Calculated properties

crystal; symmetry; theory; remark; result
Zn₂V₃TiC₂; P3m1, no. 156; r2SCAN; metallic, and in good metals electrons carry most of the heat; "κe (Wiedemann–Franz, 300 K) 8.6 W/(m·K); B/G 1.56; longitudinal sound velocity 7.05 km/s; transverse elastic wave velocity vt 4.14 km/s; vm 4.59 km/s; Debye temperature θD 593 K; minimum phonon thermal conductivity 1.6 W/(m·K)"
Sn₂Al₃La₃; Cmcm, no. 63; r2SCAN; -; "small-sphere absorption in water over the 400–700 nm range 15 μm²/μm³; small-sphere absorption in water over the 700–1350 nm range 5.8 μm²/μm³"
CsK2IrO4; I4/mmm; r2SCAN; -; ΔE to next VB (same spin) 0.00 eV
AgCaSeI; R3̄m, no. 166; r2SCAN+rVV10; -; "mean Bader basin volume V_Bader of Ag 20.9 Å3; mean Bader basin volume V_Bader of Ca 14.0 Å3; mean Bader basin volume V_Bader of Se 30.1 Å3; mean Bader basin volume V_Bader of I 50.4 Å3"
NiPS; Pca21; HSE06; -; magnitude of the largest Ni magnetic moment within atomic spheres 0.97 μB
NaMn2CrCl8; P2/m; r2SCAN+U; -; "effective density of states for holes at T = 300 K 1.5e+20 cm^-3; ΔE to next VB (same spin) 0.15 eV; energy separation between the spin-up and spin-down valence-band maxima 0.72 eV"
Ba2Mg3In4Ga; P-4m2; r2SCAN; -; E_form -0.40 eV atom⁻¹
Ti3Co4Al; P4/mmm; r2SCAN; -; theoretical energy gap 0.00 eV
AgCu₂La₅; I4/mcm, no. 140; r2SCAN; -; theoretical energy gap 0.00 eV
Re₄Sr₇O₁₉; C2/m, no. 12; r2SCAN shifted to the HSE06 gap; -; "theoretical absorption onset relative to the band gap 0.06 eV; threshold energy for direct absorption of 10 per micrometer 1.20 eV; direct absorption coefficient at 589 nm 40 per μm; photovoltaic efficiency limit of a 0.5 μm film from direct optical transitions 29.0 %"
Mn₃CuLa₄O₁₂; P1̄, no. 2; r2SCAN+U; -; "mean Bader basin volume V_Bader of La 17.4 Å3; mean Bader basin volume V_Bader of Cu 8.5 Å3; mean Bader basin volume V_Bader of Mn 7.1 Å3; mean Bader basin volume V_Bader of O 11.7 Å3"
Ba2HfSe2S2; I4/mmm; r2SCAN + SOC; -; "valence-band ΔSO 0.40 eV; spin-orbit-induced spin splitting in the valence band 0.00 meV; α (VB spin splitting) 0.00 eV Å; spin-orbit-induced spin splitting in the conduction band 0.00 meV; k-linear conduction-band spin-splitting coefficient 0.00 eV Å"